Calculated properties

Crystal & System & Method & Mean Bader charge of La [e] & Mean Bader charge of Hf [e] & Mean Bader charge of Nb [e] & Mean Bader charge of O [e] \\
\hline
non-polar orthorhombic (Pbcn) HfO2 with La on 6.25% of the cation sites and Nb on 6.25% of the cation sites & clamped to the polar phase's (001) plane at -2% biaxial strain, in its own lowest orientation, one quasi-random Hf28La2Nb2O64 cell & r2SCAN+rVV10 & 2.17 & 2.73 & 2.88 & -1.35 \\